{"compound": "BH2OH* dissociation into BH2* and OH* on Ru(0001)", "method": "optB88-vdW//rev-vdW-DF2", "remark": "the same calculation in rev-vdW-DF2 missed its lab check", "activation barrier relative to the adsorbed reactant [eV]": 1.30, "energy of the activated complex relative to the reactant in the gas phase [eV]": -0.62}